Mo2GeSi3 [Amm2] by HSE → lowest optical phonon at the zone centre (negative if imaginary) 187.9 cm⁻¹
rhombohedral Li₃CuCl₄ [R3m, rhombohedral] by PET-OMat-S (machine-learned potential) → elastic constant C44 8.16 GPa, Poisson's ratio (Hill average) 0.353, longitudinal speed of sound in a polycrystal 4.320 km/s, transverse speed of sound in a polycrystal 2.057 km/s, elastic Debye temperature 251.8 K
tetragonal LaCo₂Ge₂ [I4/mmm, tetragonal] by GGA-PBEsol → resistivity from phonons at 300 K (in the basal plane) 30.11 μΩ cm, resistivity from phonons at 300 K (along c) 12.38 μΩ cm, electron-phonon coupling constant λ 0.241, electrons' mean free path at 300 K 7.258 nm
8H-zinc sulphide [P6₃mc, hexagonal], +0.8% (112̄0) biaxial strain by AM05 → computed smallest direct gap 2.061 eV [experiment: unstrained ZnS (8H, P63mc): band gap = 3.83 eV]
cubic RbK₂P [Fm3̄m, cubic] by GGA-PBEsol → mean electron effective mass 0.15 electron masses
tetragonal NiLiZn₅ [P4/mmm, tetragonal] by MACE-MPA-0 (machine-learned potential) → shear modulus (Hill average) 22.38 GPa, Young's modulus (Hill average) 61.01 GPa, elastic constant C11 139.0 GPa, elastic constant C12 12.26 GPa, elastic constant C13 66.69 GPa, elastic constant C33 100.8 GPa
InGa2AlP4 [P-42m] by r²SCAN → mean electronic relative permittivity 8.922, long-wavelength refractive index (mean over directions) 2.987
Ni3ZnC [Pm-3m] by GGA-PBEsol (remark: without LO-TO splitting) → highest zone-center phonon frequency 634 cm⁻¹